Simulation summary

r²SCAN+rVV10//rev-vdW-DF2 gives NO adsorbed on Al-terminated Al3Ti(110) (remark: the same calculation in rev-vdW-DF2 missed its lab check on binding energies) a harmonic free energy of adsorption at 10 Pa (200 °C) of -1.75 eV, a harmonic free energy of adsorption at 10 Pa (300 °C) of -1.49 eV and a harmonic free energy of adsorption at 10 Pa (400 °C) of -1.23 eV.